Calculated properties

Within r2SCAN, CdSc3Zn2 (P4/mmm, #123) (on the lattice of Sc3Zn2In) is found to have a mean distance to the nearest neighbour of 2.920 Å and a mean distance from the Cd site to its 14 nearest neighbours of 3.234 Å.
H2S2Sr (P-3m1, #164) was studied in LDA, where its calculated band gap equals 2.9 eV.
AlB2N3 (Imm2, #44) (at 5 GPa) was studied in HSE06, where its calculated smallest direct gap equals 4.822 eV.
RuV2 (P-3m1, #164) was studied in HISS+SOC, where its volume equals 13 Å³/atom.
Within AM05, MgNaO2Rb (C2/c, #15) is found to have a hole mass (harmonic mean over directions) of 5.865 m_e.
Within rev-vdW-DF2, Al4As3GaP2 (I-4m2, #119) (-1.5% uniaxial strain along [110]) is found to have a volume of 22 Å³/atom.
Within MACE-MPA-0 (machine-learned potential), CsKS (P6_3/mmc, #194) (remark: without LO-TO splitting) is found to have a top optical phonon of 153 cm-1.
Within r²SCAN+D3(BJ), MoSe4V (P-6m2, #187) is found to have a volume of 20 Å³/atom.
Zr4ZnSn (I422) was studied in r2SCAN, where its resistivity times mean free path, ρλ (along c) equals 10.55 10⁻¹⁶ Ω m².
Within MACE-MPA-0 (machine-learned potential), MgCd2Hg2Te5 (Imm2) (remark: without LO-TO splitting) is found to have a top optical phonon of 234 cm-1.
Within PBEsol, Al2Ba3 (P-3m1, #164) (remark: without LO-TO splitting) is found to have a top optical phonon of 174 cm-1.
Within vdW-DF3-opt2, AlAs5GaIn3 (R3m, #160) is found to have a volume of 27 Å³/atom.
Within PBEsol, BaPb2SnTe4 (P4/mmm, #123) is found to have a bulk modulus of 40 GPa.
CdMg3O6Zn2 (P3m1, #156) was studied in PBEsol (remark: doubtful: two programs disagree under PBEsol), where its lattice thermal conductivity along the c axis at 300 K equals 3.721 W/(m K).
Within r2SCAN, Co6NbTi (P4/mmm, #123) (remark: doubtful) is found to have a volume of 12 Å³/atom.
Na2TiTeO6 (R-3) was studied in MACE-MPA-0 (machine-learned potential), where its elastic constant C44 equals 9.14 GPa, its Poisson's ratio (Hill average) equals 0.373, its longitudinal speed of sound in a polycrystal equals 6.405 km/s, its transverse speed of sound in a polycrystal equals 2.881 km/s and its elastic Debye temperature equals 429.1 K.
AlGaN4Sc2 (P4/mmm, #123) (-2.4% biaxial strain in the (001) plane) was studied in r2SCAN, where its energy relative to the unstrained cell equals 18.18 meV/atom and its mean in-plane stress, positive in tension equals -12.22 GPa.
potassium diiodoaurate (KAuI2) (C2/m, #12) was studied in r2SCAN, where its mean electronic relative permittivity equals 2.669 and its long-wavelength refractive index (mean over directions) equals 1.634.
Within LDA+SOC, calcium peroxide (CaO2) (Cmcm, #63) (on the lattice of SrO2) is found to have a lowest optical phonon at the zone centre (negative if imaginary) of 58.75 cm⁻¹.
Within r²SCAN+SOC, YAl (Pm-3m) is found to have a volume of 23 Å³/atom.
GaNb6Ti (Amm2, #38) was studied in PBEsol, where its energy of formation equals -0.1 eV/atom.
Within PBEsol, AlNbW (I4mm, #107) is found to have a calculated band gap of 0.0 eV.
Be4Te3Se (Amm2) was studied in LDA (remark: doubtful: it includes the strain energy of another functional's geometry), where its energy of formation equals -0.4 eV/atom.
Within r2SCAN, AgInMg2S4 (I-42m, #121) is found to have an energy of formation of -1.1 eV/atom.